Q: What does DFT-PBE give for LaLuAl2O6 in I-42m, #121 (+1.5% biaxial (001) strain at constant perpendicular cell length)?
A: The electron effective mass is 0.80 m_0.

Task: estimate the vdW-DF-cx result for SnGeS4 in P-3m1.
Answer: electron effective mass 0.38 m_0

Q: What does DFT-PBE give for SrBaZr2O6 in Fm-3m, #225?
A: The electron effective mass is 0.51 m_0.

Task: estimate the DFT-PBEsol result for In2GaAlO6 in Cm, #8 (+2.25% [100]/[010] shear strain).
Answer: electron effective mass 0.21 m_0

Task: estimate the DFT (LDA) result for K2Na2H4SeS3 in Cm, #8 (+2.25% [100]/[010] shear strain).
Answer: electron effective mass 0.32 m_0

Task: estimate the rev-vdW-DF2 result for AlB5N6 in P-62m (+3% uniaxial strain along [1-100], other dimensions held).
Answer: electron effective mass 1.01 m_0

Q: What does DFT-r2SCAN give for La3AgGeS7 in P63, #173 (+2% biaxial strain parallel to (0001))?
A: The electron effective mass is 1.12 m_0.

Task: estimate the DFT-PBE result for Li4SnO4 in I4/m.
Answer: electron effective mass 0.54 m_0

Q: What does DFT-PBEsol give for ScGa3O6 in Cm, #8 (+3% biaxial strain parallel to (001))?
A: The electron effective mass is 0.28 m_0.

Task: estimate the GFN1-xTB (tight binding) result for SnSi7C8 in P3m1.
Answer: electron effective mass 0.73 m_0

Task: estimate the DFT-PBEsol result for monoclinic InGaO3 (+1.6% biaxial (001) strain at constant perpendicular cell length).
Answer: electron effective mass 0.20 m_0

Q: What does DFT-PBEsol give for Ba2ZrTiO6 in P4/mmm, #123?
A: The electron effective mass is 0.60 m_0.

Q: What does rev-vdW-DF2 give for a 2D sheet of WMoO6 (uniaxial Δa/a0 = +0.5%, with a the shortest lattice vector)?
A: The electron effective mass is 0.47 m_0.

Q: What does DFT-PBE give for Cd4Mg3ZnTe8 in I-4m2, #119?
A: The electron effective mass is 0.10 m_0.

Experiment gives unstrained GaN (wurtzite, P63mc) an electron mass of 0.2 m_e (300 K).
Q: What does DFT-PBEsol give for wurtzite gallium nitride in P63mc, #186 (+3% biaxial (0001) strain at constant perpendicular cell length)?
A: The electron effective mass is 0.12 m_0.

Task: estimate the DFT-r2SCAN result for CaCo2S4 in Fd-3m, #227.
Answer: electron effective mass 0.60 m_0

Task: estimate the DFT-r2SCAN result for h-boron nitride (uniaxial [1-100] strain of +1.6%, laterally clamped).
Answer: electron effective mass 0.54 m_0

Task: estimate the mBJ result for Sn2GeSiO8 in Cmm2, #35.
Answer: electron effective mass 0.30 m_0

Q: What does PBE+D3 give for SiSe2 (silicon diselenide) in Ibam, #72 (uniaxial [001] strain of -3.6%, laterally clamped)?
A: The electron effective mass is 0.71 m_0.

Q: What does PBE+D3(BJ) give for Al4Se3S in P3m1, #156 (-3% biaxial strain parallel to (0001)) (remark: doubtful)?
A: The electron effective mass is 0.94 m_0.

Q: What does DFT (LDA) give for PbBeS2 in P3m1, #156?
A: The electron effective mass is 0.57 m_0.

Q: What does DFT-r2SCAN give for TiGeSiO6 in P2, #3 (-3% biaxial strain parallel to (001)) (remark: doubtful)?
A: The electron effective mass is 3.15 m_0.

Q: What does DFT-PBEsol give for Ta2O5 (tantalum pentoxide) in Cmmm, #65 (+1.6% biaxial (001) strain at constant perpendicular cell length) (remark: doubtful)?
A: The electron effective mass is 0.38 m_0.

Q: What does r²SCAN+D3(BJ) give for Mo2Se3Te in Imm2, #44 (-3% biaxial strain parallel to (010)) (remark: doubtful)?
A: The electron effective mass is 0.47 m_0.

Task: estimate the WC result for ScCu2InO4 in P-3m1.
Answer: electron effective mass 0.49 m_0

Task: estimate the DFT-PBE result for In2AlN3 in Cmc21.
Answer: electron effective mass 0.12 m_0

Measurements on unstrained ZnO (hexagonal, P63mc) find an electron mass of 0.27 m_e (300 K).
Q: What does PBE+D3(BJ) give for rock-salt zinc oxide (+1.6% biaxial strain parallel to (001))?
A: The electron effective mass is 0.17 m_0.

Q: What does DFT-PBEsol give for Pb2ZrTiO6 in I4mm (remark: doubtful)?
A: The electron effective mass is 0.83 m_0.

Experimentally, CsI (CsCl type, Pm-3m) has an electron mass of 0.42 m_e (band mass, not polaron mass).
Q: What does DFT-r2SCAN give for rock-salt cesium iodide?
A: The electron effective mass is 0.36 m_0.

In the lab, TiO2 (anatase, I41/amd) shows an electron mass of 1 m_e (single crystal).
Task: estimate the GFN1-xTB (tight binding) result for TiO2 in P6422.
Answer: electron effective mass 2.01 m_0

Task: estimate the DFT-PBEsol result for PbBPF10 in P-62m, #189.
Answer: electron effective mass 1.19 m_0

Q: What does DFT-r2SCAN give for ScInO3 in R32, #155 (-1% biaxial strain parallel to (0001))?
A: The electron effective mass is 0.37 m_0.